First-principles data

r2SCAN run on ZnCr2O4 (I41/amd) finished: largest spin moment on one atom = 2.832 μB
r2SCAN run on GeSi2N4 (R3m, rhombohedral), point defect C_N (site 4 of 4), site fraction 1/16 finished: largest spin moment on one atom = 0.339 μB
rSCAN run on ordered Sn0.5Ge1.5SiN4 (Pm, monoclinic), point defect In_Si (site 1 of 2), site fraction 1/4 finished: largest spin moment on one atom = 0.258 μB
PBEsol run on ordered Ge1.5Si1.5N4 (Pm, monoclinic), point defect V_Ge× (site 2 of 3), 28 atoms/cell (remark: doubtful: differences from other cells or methods may come from unequal k-meshes, smearings or other settings) finished: largest spin moment on one atom = 0.370 μB
PBEsol run on NbZrHfVO8 (I-4, tetragonal) finished: largest spin moment on one atom = 1.318 μB
PBEsol run on rhombohedral BiFeO3 (R3c) finished: largest spin moment on one atom = 3.611 μB [expt.: ordered moment 3.7 μB (perovskite, for Fe, neutron diffraction)]
r2SCAN run on PbZrBa2O6 (I4/m, tetragonal), point defect N_O (4-fold site), N doping level: 16.7% (remark: doubtful) finished: largest spin moment on one atom = 0.610 μB
HSEsol run on LiNbO3-type FeInO3, point defect Cd_Fe, Cd doping level: 25% (remark: not the ground state) finished: largest spin moment on one atom = 4.198 μB